HSE06 predicts that the oxygen-vacancy–chlorine complex near the interface of o-HfO2(100) grown on a-SiO2 (offset 0.7 Å from interface no. 1 toward the interior of the orthorhombic HfO2) (remark: one site in one model; a metastable level; this method missed its lab check) has a transition level above valence band of orthorhombic HfO2 (+1/0) of 5.59 eV and a transition level above valence band of orthorhombic HfO2 (0/-1) of 5.42 eV. LDA predicts that polar orthorhombic (Pca21) HfO2 with Ba on 6.25% of the cation sites and Ta on 12.5% of the cation sites (stress-free, one quasi-random Hf26Ta4Ba2O64 cell, uniform polarization reversal through the tetragonal structure) (remark: the same calculation in r2SCAN+rVV10 missed its lab check; the tetragonal structure is no minimum here, so the path may pass by others; real films switch at far lower fields) has an intrinsic coercive field from the path's steepest slope (forward) of 15.2 MV/cm and an intrinsic coercive field from the path's steepest slope (backward) of 15.8 MV/cm. r²SCAN ΔSCF on r²SCAN+rVV10 geometries predicts that a Cl atom (bonded to Zr; one of 2 alike) of intact adsorbed ZrCl4 on fluorinated monoclinic HfO2(001) surface with 7.6 bridging F atoms per nm² (surface concentration Γ = 0.95 nm⁻²) (remark: not checked against measurements; one of several forms of this termination; the surface is metastable, as it has a lower form) has a core-level Cl 2p3/2 binding-energy shift (relative to Cl bonded to Zr in gaseous ZrCl4) of -1.76 eV, an initial-state part of the Cl 2p3/2 shift (relative to Cl bonded to Zr in gaseous ZrCl4) of -0.76 eV and a final-state (screening) part of the Cl 2p3/2 shift (relative to Cl bonded to Zr in gaseous ZrCl4) of -1.00 eV. RPBE on rescaled r²SCAN geometries gives a suspended 0.96 nm diameter [110]-oriented nanowire of tetragonal intermetallic Al3Zr (space group I4/mmm) (Strukturbericht D0₂₃, 24 atoms per translational repeat, stoichiometry Al18Zr6) (remark: functionals differ widely on its moments) a density of states at the Fermi level of 0.888 states/(eV atom).